Calculations on gaseous TiCl4(PH3) (name: tetrachloro(phosphine)titanium) with CCSD(T)//ωB97X-D3(BJ) (remark: not checked against measurements; a large triples correction) yield a vertical electron affinity of 2.19 eV, an adiabatic electron affinity (the anion is in loosely held pieces) of 2.70 eV and an anion vertical detachment energy (the anion is in loosely held pieces) of 3.23 eV.
Calculations on gaseous MnCp(OH) (name: (cyclopentadienyl)(hydroxo)manganese) with CCSD(T)//ωB97X-D3(BJ) (remark: not checked against measurements; spin-contaminated) yield a vertical electron affinity of 0.09 eV, an adiabatic electron affinity of 0.26 eV and an anion vertical detachment energy of 0.58 eV.
With B2GP-PLYP-D3(BJ)//ωB97X-D3(BJ), we obtain for gaseous Mn(CO)3 (name: tricarbonylmanganese) (remark: not checked against measurements; spin-contaminated; this method's vertical and adiabatic electronic energies are in an impossible order, so at least one is poor) a vertical electron affinity of 1.08 eV.
With r2SCAN-D4//ωB97X-D3(BJ), we obtain for gaseous VCl3(NHtBu) (name: (tert-butylamido)trichlorovanadium) (remark: not checked against measurements) a vertical electron affinity of 2.08 eV, an adiabatic electron affinity of 2.61 eV and an anion vertical detachment energy of 2.93 eV.
With B2GP-PLYP-D3(BJ)//ωB97X-D3(BJ), we obtain for gaseous Cu(hfac)2 (name: bis(hexafluoroacetylacetonato)copper) (remark: not checked against measurements; the double hybrid and the other functionals disagree) a vertical electron affinity of 2.71 eV.